First-principles data

underdense amorphous InGaZnO4 of density 4.75 g/cm³, O atom (bonded to 1 In, 1 Ga and 1 Zn; 3.21 Å from the defect) at interstitial H (charge -1; as a hydroxyl; nearest metals Zn at 2.6 Å, In at 2.7 Å, Ga at 2.7 Å, Zn at 2.8 Å and Ga at 2.9 Å) / DFT-r2SCAN (remark: such values missed their lab check; a learned potential made the glass; metals trap two of the electrons, and in HSE06 such forms are almost never as stable as charge +1; includes a lasting rearrangement of the glass) / quadrupole coupling C_Q of ¹⁷O -3.42 MHz / field-gradient asymmetry η 0.36